Simulation summary

PBEsol predicts that Mn3N2 [I4/mmm] (-3% uniaxial strain along [001]) (remark: not the ground state) has a cell volume per atom of 9.2 Å^3/atom. HSE06+D3 gives SiSSe [Ima2] a cell volume per atom of 28.4 Å^3/atom. PBEsol gives Ba3Zn2Sn4 [C2/m] a density of electronic states g(E) within roughly 0.2 eV on either side of the Fermi level of 0.297 states/eV per atom, a G_VRH of 28.18 GPa, an E_VRH of 68.38 GPa, a VRH Poisson's ratio of 0.213, an isotropic aggregate VP of 3.602 km s⁻¹ and a polycrystalline shear wave velocity of 2.174 km s⁻¹. PBEsol+DMFT predicts that V2MoSe4Te2 [P3m1] has a long-time d-shell moment in the paramagnet (maximum over sites) of 0.659 μ_B, a highest instantaneous on-site magnetic moment of the d electrons of 1.885 μ_B and a mass enhancement m*/m of 1.626. PBEsol gives Ga3Te4 [C2/m] a ΔEf of -0.19 eV per atom. PBEsol predicts that Zr2Ti4GeAs2 [Amm2] (at 3 GPa) has a density of electronic states g(E) within roughly 0.2 eV on either side of the Fermi level of 0.580 states/eV per atom. SevenNet-0 (machine-learned potential) predicts that HfFeSb [P6_3mc] has a G_VRH of 34.16 GPa, an E_VRH of 94.22 GPa, a single-crystal elastic constant C11 of 191.3 GPa, a single-crystal elastic constant C12 of 140.1 GPa, a single-crystal elastic constant C13 of 93.33 GPa and a single-crystal elastic constant C33 of 157.3 GPa. MACE-MPA-0 (machine-learned potential) predicts that Co5PdGe3 [Amm2] has a softest optical mode frequency at q = 0 (negative if unstable) of 83.85 cm^-1. r²SCAN+rVV10 gives Ag5Pt4Ni [Pmmm] (on the lattice of Co5Pt4Ni) a calculated VBM–CBM gap of 0.00 eV. r²SCAN+D3(BJ)-ATM predicts that C6H12O2 [P-1] has a calculated Eg^dir of 5.853 eV. HSE06 predicts that HgTa2O6 [P42/mnm] (+3% biaxial strain in the (001) plane) has a strain perpendicular to the (001) plane of -2.589 %. BEEF-vdW gives BaNi2Sb2 [I4/mmm] a cell volume per atom of 23.5 Å^3/atom.